formula & space group & system & functional & result \\
\hline
Ta$_{9}$O$_{21}$(AsO$_{4}$) & I$\bar{4}$ & - & an optimally tuned hybrid (PBE-based) & tuned share of exact exchange at short range 24.5 %; spread of the Wannier function that it's tuned on 1.18 Å² \\
InBrCl$_{2}$ & Fddd & - & r2SCAN+rVV10 & density 3.95 g/cm³; energy above competing phases 1 meV/atom; cohesive energy 2.97 eV/atom \\
TiV2O7 & C2/c & - & r²SCAN & depth of the self-trapped electron's level 0.75 eV; electron self-trapping energy 0.22 eV \\
Ba3Sr(O2)4 & Cmmm & - & r2SCAN+rVV10 & bulk modulus 84 GPa \\
Mg2CdZnS4 & Pmn21 & - & HSE06 & theoretical least direct gap 3.55 eV \\
Zr$_{2}$SnN & P6$_{3}$/mmc & neutral N-site vacancy (V$_{\mathrm{N}}$), at the N-rich extreme & r²SCAN & defect formation energy 3.8 eV \\
Pb$_{4}$Al$_{6}$O$_{13}$ & I$\bar{4}$3m & - & r²SCAN & net moment 0.0 μB/atom \\
Bi3B4Br5 & R3 & - & r2SCAN+rVV10 & net moment 0.0 μB/atom \\
Cs3Y15Sn4Se14 & P-1 & - & r²SCAN & density 5.40 g/cm³; energy above competing phases 6 meV/atom; cohesive energy 4.91 eV/atom; states at Fermi level 0.22 per eV per atom \\
LiPt2Be & Fm-3m & - & PBEsol & volume 11 Å³/atom \\
2H-silver aluminum oxide & - & (10$\bar{1}$0) slab & r²SCAN & ionization energy 5.4 eV \\
Ag$_{3}$Co$_{3}$TiO$_{8}$ & P2/m & - & r2SCAN+U+rVV10 & energy of formation -1.3 eV/atom \\